According to r2SCAN+rVV10, Mo3W3Rb2S6 (P-6) has a net magnetic moment of 0.00 μB/atom.
According to r2SCAN+D4, Cu3Si2Te2O13 (P-1) has a net magnetic moment of 0.00 μB/atom.